Simulation summary

[LAK on r2SCAN geometries] amorphous InGaZnO4 of low density (4.75 g/cm³), O atom (bonded to 1 Ga and 3 Zn; to 1 Ga and 2 Zn without the defect; 3.57 Å from the defect) at an O vacancy holding one H (charge +1; as H on metal; the missing O was bonded to 2 Ga and 1 Zn; nearest metals Zn at 2.0 Å, Ga at 2.5 Å, Ga at 3.3 Å, In at 3.6 Å and In at 3.7 Å) (remark: such values missed their lab check; a learned potential made the glass; includes a lasting rearrangement of the glass; the sign means little, as η is near 1): oxygen-17 quadrupolar coupling C_Q = 3.52 MHz